DFT results

Pd4S(110) (P-421c)/CaMg2Bi2(10-11) (P-3m1) junction; r²SCAN+rVV10 (remark: this method failed a lab check: work of separation); work of separation: 2.15 J/m²
Ta2B(101) (I4/mcm)/V2AlC(0001) (P63/mmc) junction; r²SCAN+rVV10; work of separation: 4.91 J/m²; shortest distance across: 2.20 Å; contact potential: -1.26 eV
InGaAs (62.5% In)/In0.8125Al0.1875As0.3125P0.6875 heterojunction grown on InP(001); HSE06+SOC; electron barrier from the first layer into the second: 0.475 eV; hole barrier from the first layer into the second: 0.402 eV; calculated first layer's gap: 0.536 eV; calculated second layer's gap: 1.413 eV
Y3Au2 on top of ZnTe(110); r2SCAN; interface energy: -0.74 J/m²
MoO2(100) (P42/mnm)/BaO2(110) (I4/mmm) junction; r²SCAN+rVV10 (remark: this method failed a lab check: work of separation); work of separation: 0.59 J/m²
Ti3SiC2 on top of ZnO(10-10); r2SCAN; interface energy: -3.81 J/m²
Mg5Ga2 on top of 6H-SiC(0001); r2SCAN; interface energy: 1.28 J/m²
1L-GeH/1L-BiOBr; r²SCAN+rVV10 with HSE06 band edges (remark: this method failed a lab check: barrier for holes); hole barrier from the lower sheet into the upper: -2.814 eV
Cr5B3(001) (I4/mcm)/InI(010) (Cmcm) junction; r²SCAN+rVV10; shortest distance across: 2.57 Å; interface dipole: 0.53 eV
amorphous Nb0.8Mg0.2O1.89N0.21 on 4H-SiC; r²SCAN with hybrid band edges (remark: a learned potential made the glass); hole barrier: 1.842 eV
C2/m SrBi2O4(100) on Ia-3d Gd3Ga5O12(110); r²SCAN+rVV10; work of separation: 0.76 J/m²; shortest distance across: 1.95 Å; interface dipole: -0.80 eV
TaB2 on top of Ga2AsSb(110); r2SCAN; interface energy: 1.37 J/m²
Ag on Ge(110); r²SCAN with HSE06 band edges; electron barrier: 0.63 eV; hole barrier: 0.02 eV [experimental value: Ag on Ge: Schottky barrier for electrons 0.54 eV (300 K, n-type)]
MoTe2 monolayer contacted by W(100); r²SCAN+rVV10 (remark: the sheet didn't stay whole); unrelaxed work of separation: 2.210 J/m²; spacing: 2.396 Å; work function of the contact: 4.208 eV; change of vacuum level on adding the sheet: 0.089 eV
P-6m2 WC(10-10) on R-3m CuCrO2(1-102); r²SCAN+rVV10 (remark: this method failed a lab check: work of separation); work of separation: 2.44 J/m²
Au(100) (Fm-3m)/Pb2ZrTiO6(110) (I4mm) [perovskite (100)] junction; r²SCAN+rVV10; shortest distance across: 2.45 Å; interface dipole: 1.42 eV